| compound | theory | remark | result |
|---|---|---|---|
| a-Fe$_{57}$Ta$_{19}$W$_{8}$P$_{16}$ (at.%) | DFT-r2SCAN | a learned potential made the glass | density 10.79 g/cm³; mean coordination 12.2; mean bond length 2.664 Å; formation energy -0.0599 eV/atom |
| non-crystalline Ge$_{34}$Te$_{49}$Se$_{17}$ (at.%) | r2SCAN with HSE06's shift | a learned potential made the glass | refractive index at 1550 nm 3.909 |
| amorphous Si89Y11 oxynitride with 87% N | r2SCAN+rVV10 | a learned potential made the glass | density 3.249 g/cm³; Young's modulus 206 GPa; mean coordination of the cations 4.22; mean bond length 1.832 Å; formation energy -1.40 eV/atom |
| a-Co$_{73}$Zr$_{15}$B$_{12}$ (at.%) | DFT-r2SCAN | a learned potential made the glass | density 8.115 g/cm³; mean coordination 12.0; mean bond length 2.552 Å; formation energy -0.0502 eV/atom |
| amorphous Si81P19 oxide | r2SCAN with HSE06's shift | a learned potential made the glass | calculated Tauc gap 7.91 eV; refractive index at 633 nm 1.481 |
| amorphous Sb32Ge9S31Se28 | r2SCAN with HSE06's shift | a learned potential made the glass; this method failed a lab check: Tauc gap, between like materials | calculated Tauc gap 1.67 eV |
| non-crystalline (ZnO)$_{0.677}$(ZrO$_{2}$)$_{0.265}$(Ga$_{2}$O$_{3}$)$_{0.058}$ | r2SCAN+rVV10 | a learned potential made the glass | density 5.404 g/cm³; Young's modulus 101 GPa; mean coordination of the cations 4.70; mean bond length 2.012 Å; formation energy -2.27 eV/atom |
| a-Fe$_{57}$Co$_{31}$B$_{12}$ (at.%) | DFT-r2SCAN | a learned potential made the glass | density 7.833 g/cm³; mean coordination 12.5; mean bond length 2.504 Å; formation energy 0.0388 eV/atom |